[r2SCAN] Ba3Pd2Sn3 [Cmcm, #63]: density of states at the Fermi level = 0.46 per eV per atom
[r2SCAN] TiP3TeO12 [R3c, #161]: heat of formation = -2.2 eV per atom